Crystal, Space group, Method, Remark, E_form [eV atom⁻¹]
Ru₂O₅ (ruthenium oxide), "C2/m, No. 12", HSE06, doubtful: it includes the strain energy of another functional's geometry, -0.6